DFT results

| compound | symmetry | system | functional | remark | phonon frequency (below which 50% of the heat is carried) [THz] | phonon mean free path (below which 50% of the heat is carried) [nm] |
|---|---|---|---|---|---|---|
| rutile SnO2 | - | interstitial Cu atom, charge +2, 1 unpaired electron, no free-carrier scattering, 1e20 defects/cm³, 300 K, relaxation-time approximation | HSE06 (partly with r2SCAN force constants) + T-matrix and Boltzmann transport | the same calculation in r2SCAN missed its lab check on dopants that give free carriers; the defect's scattering is probably a little low; leaves out scattering by the defect's spin or reorientation | 2.5 | 75 |
| α-Ga2O3 | - | interstitial Al atom, charge +3, no free-carrier scattering, 1e20 defects/cm³, 300 K, relaxation-time approximation | PBEsol (partly with r2SCAN force constants) + T-matrix and Boltzmann transport | the same calculation in r2SCAN missed its lab check on dopants that give free carriers; the defect's scattering is probably a little low | 2.1 | 61 |
| zinc-blende InP | F-43m | interstitial Na atom, charge +1, no free-carrier scattering, 1e20 defects/cm³, 300 K, relaxation-time approximation | r2SCAN + T-matrix and Boltzmann transport | this method missed its lab check on dopants that give free carriers; the defect's scattering is probably a little low | 1.3 | 640 |
| cubic AlSb | - | interstitial Zn atom, neutral, 1e20 defects/cm³, 300 K, relaxation-time approximation | PBEsol (partly with r2SCAN force constants) + T-matrix and Boltzmann transport | the same calculation in r2SCAN missed its lab check | 1.1 | 320 |
| zinc-blende ZnSe | F-43m | As on Zn's site, charge +1, no free-carrier scattering, 1e20 defects/cm³, 300 K, relaxation-time approximation | PBEsol (partly with r2SCAN force constants) + T-matrix and Boltzmann transport | the same calculation in r2SCAN missed its lab check on dopants that give free carriers; the defect's scattering is probably a little low; from a small supercell, whose images affect the defect strongly | 1.2 | 75 |
| zincite (ZnO) | - | Cr incorporated on the Zn sublattice, charge +2, 2 unpaired electrons, no free-carrier scattering, 1e20 defects/cm³, 300 K, relaxation-time approximation | r2SCAN + T-matrix and Boltzmann transport | this method missed its lab check on dopants that give free carriers; the defect's scattering is probably a little low; leaves out scattering by the defect's spin or reorientation | 1.9 | 130 |
| monoclinic HfO2 | - | P incorporated on the O sublattice, threefold O site, charge -1, P relaxed off the site, no free-carrier scattering, 1e20 defects/cm³, 300 K, relaxation-time approximation | PBEsol (partly with r2SCAN force constants) + T-matrix and Boltzmann transport | the same calculation in r2SCAN missed its lab check on dopants that give free carriers; the defect's scattering is probably a little low; the host's anharmonic force constants fit less well than usual | 2.0 | 35 |
| sphalerite ZnTe | - | Al incorporated on the Zn sublattice, charge +1, no free-carrier scattering, 1e20 defects/cm³, 300 K, relaxation-time approximation | r2SCAN + T-matrix and Boltzmann transport | this method missed its lab check on dopants that give free carriers; the defect's scattering is probably a little low | 0.96 | 430 |
| c-Si | - | substitutional W dopant, charge -1, 1 unpaired electron, no free-carrier scattering, 1e20 defects/cm³, 300 K, relaxation-time approximation | HSE06 (partly with r2SCAN force constants) + T-matrix and Boltzmann transport | the same calculation in r2SCAN missed its lab check on dopants that give free carriers; leaves out scattering by the defect's spin or reorientation; from a small supercell, whose images affect the defect strongly; the force constants are rough | 2.7 | 100 |
| zinc-blende BP | F-43m | Cu incorporated on the B sublattice, charge -2, no free-carrier scattering, 1e20 defects/cm³, 300 K, relaxation-time approximation | HSE06 (partly with r2SCAN force constants) + T-matrix and Boltzmann transport | the same calculation in r2SCAN missed its lab check on dopants that give free carriers; from a small supercell, whose images affect the defect strongly | 2.9 | 610 |
| baddeleyite (ZrO2) | - | C incorporated on the O sublattice, threefold O site, charge -2, no free-carrier scattering, 1e20 defects/cm³, 300 K, relaxation-time approximation | HSE06 (partly with r2SCAN force constants) + T-matrix and Boltzmann transport | the same calculation in r2SCAN missed its lab check on dopants that give free carriers; the defect's scattering is probably a little low; the host's anharmonic force constants fit less well than usual | 2.8 | 22 |
| zinc-blende GaAs | - | interstitial Au atom, charge +1, no free-carrier scattering, 1e20 defects/cm³, 300 K, relaxation-time approximation | HSE06 (partly with r2SCAN force constants) + T-matrix and Boltzmann transport | the same calculation in r2SCAN missed its lab check on dopants that give free carriers; the defect's scattering is probably a little low; rough, as an atom is too loosely held to be harmonic | 2.0 | 59 |
| zinc-blende GaSb | F-43m | V_Sb, charge +3, no free-carrier scattering, 1e20 defects/cm³, 300 K, relaxation-time approximation | PBEsol (partly with r2SCAN force constants) + T-matrix and Boltzmann transport | the same calculation in r2SCAN missed its lab check on dopants that give free carriers; the defect's scattering is probably a little low; the host's gap nearly or wholly closes in this functional; a lower structure may have been missed; this charge state may not be the stable one | 0.75 | 170 |
| 3C-SiC | - | I incorporated on the C sublattice, charge +1, no free-carrier scattering, 1e20 defects/cm³, 300 K, relaxation-time approximation | PBEsol (partly with r2SCAN force constants) + T-matrix and Boltzmann transport | the same calculation in r2SCAN missed its lab check on dopants that give free carriers; the defect's scattering is probably a little low; may not be converged in the phonon mesh; from a small supercell, whose images affect the defect strongly | 4.8 | 130 |
| rhombohedral ZnInGaO4 | R3m | Gd incorporated on the Zn sublattice, ordered model, charge +1, no free-carrier scattering, 1e20 defects/cm³, 300 K, relaxation-time approximation | HSE06 (partly with r2SCAN force constants) + T-matrix and Boltzmann transport | the same calculation in r2SCAN missed its lab check on dopants that give free carriers; the defect's scattering is probably a little low; the real, disordered material conducts heat much less well | 1.3 | 150 |
| cubic diamond (C) | - | substitutional Te dopant, charge +1, 1 unpaired electron, no free-carrier scattering, 1e20 defects/cm³, 300 K, relaxation-time approximation | HSE06 (partly with r2SCAN force constants) + T-matrix and Boltzmann transport | the same calculation in r2SCAN missed its lab check on dopants that give free carriers; leaves out scattering by the defect's spin or reorientation; from a small supercell, whose images affect the defect strongly | 14 | 77 |
| wurtzite AlN | P63mc | Ti on Al's site, charge -1, 2 unpaired electrons, no free-carrier scattering, 1e20 defects/cm³, 300 K, relaxation-time approximation | r2SCAN + T-matrix and Boltzmann transport | this method missed its lab check on dopants that give free carriers; the defect's scattering is probably a little low; leaves out scattering by the defect's spin or reorientation | 3.3 | 430 |